Simulation summary

| Compound | Space group | Theory | Average volume per atom [Å³/atom] |
|---|---|---|---|
| Mo3Nb4Ta | P4/mmm | AM05 | 16.5 |